Computed values

TASK predicts that a Ge vacancy near the interface of SiO2 on Si0.75Ge0.25(110) strained to Si (4.8 Å into the Si0.75Ge0.25 from interface 1, at a site bonded to 1 Ge + 3 Si) (remark: one site in one model; the carrier is trapped on other atoms nearby; the same calculation in HSE06 missed its lab check) has a transition level above valence band of Si0.75Ge0.25 (-1/-2) of 0.48 eV.
HISS gives a Si vacancy with added 2 H near the interface of pseudomorphic Si0.75Ge0.25 on Si(001) (Si$_{0.75}$Ge$_{0.25}$ side of interface 1, d = 3.4 Å) (remark: one site in one model; one charge is only metastable; the same calculation in HSE06 missed its lab check) a transition level above valence band of Si0.75Ge0.25 (-1/-2) of 1.39 eV.